| Formula | Symmetry | Case | Functional | Remark | Ga 2p core-level shift relative to the perfect crystal [eV] | Ga 2p BE shift due to initial-state effects, relative to the perfect lattice [eV] | Screening contribution to the Ga 2p binding-energy shift with respect to the pristine crystal [eV] |
|---|---|---|---|---|---|---|---|
| InGaZnO<sub>4</sub> | P2/m, #10 | defect pair of an oxygen self-interstitial and an interstitial hydrogen atom (O<sub>i</sub>–H<sub>i</sub>), Ga and Zn ordered in rows, charge -1, atom: Ga with 6 O at 1.92 to 2.11 Å, 1.9 Å from the defect | r2SCAN ΔSCF | such values missed their lab check, which had only other elements | -0.67 | -0.70 | 0.03 |